DFT results

| Compound | System | Theory | Remark | Result |
|---|---|---|---|---|
| amorphous In-Zn oxide (In:Zn = 1:2) | Zn atom (bonded to 6 O; to 5 O without the defect; 3.92 Å from the defect) at interstitial H (charge -1; as H on metal; nearest metals Zn at 1.7 Å, In at 2.0 Å, Zn at 2.7 Å, In at 2.8 Å and Zn at 2.9 Å) | r2SCAN meta-GGA | such values missed their lab check; a learned potential made the glass; usually not the lowest form at this charge; includes a lasting rearrangement of the glass; the sign means little, as η is near 1 | ⁶⁷Zn quadrupole coupling constant (C_Q) -10.6 MHz; η_Q 0.90 |
| amorphous indium zinc oxide with an atomic In:Zn ratio of 1:5 | Zn atom (bonded to 4 O; 2.51 Å from the defect) at two interstitial H from a split H2 (charge 0; as one H on metal and a hydroxyl; the metals nearest to either H are Zn at 1.6 Å, Zn at 2.4 Å, Zn at 2.5 Å, In at 2.6 Å and In at 2.7 Å) | r2SCAN meta-GGA | such values missed their lab check; a learned potential made the glass; includes a lasting rearrangement of the glass | ⁶⁷Zn quadrupole coupling constant (C_Q) 11.2 MHz; η_Q 0.86 |
| amorphous gallium zinc oxide with an atomic Ga:Zn ratio of 1:2 | Zn atom (neighbours O at 1.86, 1.91 and 1.94 Å; nearest metal Zn at 2.76 Å; 2.15 Å from the defect) at an O vacancy (charge +2; the missing O was bonded to 3 Zn; nearest metals Zn at 2.1 Å, Zn at 2.7 Å, Zn at 2.7 Å, Ga at 3.2 Å and Zn at 3.3 Å) | HSE06 on r2SCAN geometries | such values missed their lab check; a learned potential made the glass; includes a lasting rearrangement of the glass | ⁶⁷Zn quadrupole coupling constant (C_Q) 52.4 MHz; η_Q 0.35 |
| amorphous In-Ga-Zn oxide (In:Ga:Zn = 2:1:3) | Zn atom (bonded to 4 O at 1.85 to 2.08 Å), defect-free, quenched sample 5 | r2SCAN with semicore states | such values missed their lab check; a learned potential made the glass | ⁶⁷Zn quadrupole coupling constant (C_Q) -29.8 MHz |
| amorphous In-Zn oxide (In:Zn = 1:3) | Zn atom (bonded to 4 O; 3.84 Å from the defect) at an O vacancy with one H 3.7 Å away (charge -1; as H on metal; the missing O was bonded to 4 Zn; the metals nearest to the vacant site are Zn at 1.3 Å, Zn at 1.7 Å, Zn at 1.7 Å, Zn at 2.8 Å and In at 3.3 Å) | r2SCAN meta-GGA | such values missed their lab check; a learned potential made the glass; it may ionize in a larger cell; metals trap two of the electrons, and in HSE06 such forms are almost never as stable as charge +1; includes a lasting rearrangement of the glass | ⁶⁷Zn quadrupole coupling constant (C_Q) -23.7 MHz; η_Q 0.28 |
| amorphous gallium zinc oxide with an atomic Ga:Zn ratio of 1:5 | Zn atom (bonded to 5 O; 2.60 Å from the defect) at interstitial H (charge -1; as a hydroxyl; nearest metals Ga at 2.4 Å, Zn at 2.6 Å, Zn at 2.7 Å, Zn at 2.8 Å and Zn at 2.8 Å) | HSE06 on r2SCAN geometries | such values missed their lab check; a learned potential made the glass; metals trap two of the electrons, and in HSE06 such forms are almost never as stable as charge +1; includes a lasting rearrangement of the glass | ⁶⁷Zn quadrupole coupling constant (C_Q) -18.8 MHz |